Task: estimate the r²SCAN+DMFT at 600 K result for ZnNi9O10 in P-1.
Answer: fractional character of one magnetic ion type at the poorer band-gap edge from DMFT 0.00 %

Task: estimate the r²SCAN+DMFT at 600 K result for Ti3SnO8 in P2.
Answer: fractional character of one magnetic ion type at the poorer band-gap edge from DMFT 0.00 %

Task: estimate the r²SCAN+DMFT at 600 K result for Ag3F8 in P21/c.
Answer: fractional character of one magnetic ion type at the poorer band-gap edge from DMFT 4 %

Q: What does PBEsol+DMFT at 600 K give for Co2Mn3O8 in Pmn21?
A: The fractional character of one magnetic ion type at the poorer band-gap edge from DMFT is 28 % and the mean long-time local moment on cobalt in dynamical mean-field theory is 2.83 Bohr magnetons.

Task: estimate the PBEsol+DMFT at 600 K result for YMoO3 in Pnma.
Answer: fractional character of one magnetic ion type at the poorer band-gap edge from DMFT 74 %

Q: What does r²SCAN+DMFT at 600 K give for HfTi3O8 in P2/c?
A: The fractional character of one magnetic ion type at the poorer band-gap edge from DMFT is 0.00 %.

Q: What does r²SCAN+DMFT at 600 K give for YTi2O5 in Pmn21?
A: The fractional character of one magnetic ion type at the poorer band-gap edge from DMFT is 34 %.